crystal  case  functional  remark  ΔEB(O 1s, initial state) with respect to the pristine-film O average [eV]  initial-state O 1s core-level binding energy shift relative to the same atom in the defect-free structure [eV]
non-crystalline InGaZnO4  O atom (bonded to 1 Ga and 2 Zn; 3.17 Å from the defect) at an O vacancy holding one H (charge -1; as H on metal; the missing O was bonded to 1 In, 1 Ga and 1 Zn; nearest metals In at 1.6 Å, Ga at 1.7 Å, Zn at 2.5 Å, Zn at 2.7 Å and Ga at 3.7 Å)  DFT (r2SCAN)  not checked against measurements; a learned potential made the glass; metals trap two of the electrons, and in HSE06 such forms are almost never as stable as charge +1; without the cell's charged background, about 0.2 eV higher per unit of positive charge; with the core hole its sign may differ  -0.35  0.10